DFT results

AgGaSiTe4 [I-4] by r²SCAN+rVV10 -> magnetization M 0.00 μB per atom
hexagonal TiMoNi6 [No. 187] by r2SCAN meta-GGA -> magnetization M 0.00 μB per atom
orthorhombic Li4Sr3Ge2Sb2 [No. 71] by r²SCAN+rVV10 -> magnetization M 0.00 μB per atom
orthorhombic LiAlO2 [No. 33] by r2SCAN meta-GGA -> magnetization M 0.00 μB per atom
tetragonal LaAgSiS4 [No. 82] by r²SCAN+rVV10 -> magnetization M 0.00 μB per atom
orthorhombic Ra2Ba4O [No. 21] by DFT (PBEsol) -> magnetization M 0.00 μB per atom
CsCl-type CaTl [No. 221] by DFT (PBEsol) -> magnetization M 0.00 μB per atom
tetragonal CaZnTi2O6 [No. 137] by r2SCAN meta-GGA -> magnetization M 0.00 μB per atom
orthorhombic TiMo [No. 65] by DFT (PBE) -> magnetization M 0.00 μB per atom
tetragonal Cs3K9O4I4 [No. 123] by r²SCAN+rVV10 -> magnetization M 0.00 μB per atom
NiGa2Se2 [R3m] by r2SCAN meta-GGA -> magnetization M 0.00 μB per atom
monoclinic AlHS2 [No. 9] by r2SCAN meta-GGA -> magnetization M 0.00 μB per atom